Within r2SCAN, WFe3Co8Ga4 (P4/mmm) is found to have an E_form of -0.15 eV per atom.